{"compound": "CH3(ads) on Ir(111) with an initial acetylacetonate coverage of 1.9 per nm²", "system": "1.61 nm² cell, acac: acetylacetonate", "method": "rev-vdW-DF2", "Bader net charge Q_ads [e]": -0.14, "ΔWF on adsorption [eV]": -0.02, "highest harmonic vibrational frequency of the adsorbate [1/cm]": 3017}
{"compound": "O vacancy with 2 of its neighboring O swapped for 2 N, near the a-HfO2/a-InGa3Zn2O8 interface", "system": "a-InGa3Zn2O8 side of interface 1, d = 0.7 Å", "method": "HSE06", "remark": "one site in one model; involves a charge at which two N have bonded as N2 or its anion; the defect moves or rebonds away from this site", "total spin magnetization in charge state +4 [μ_B]": 0.00}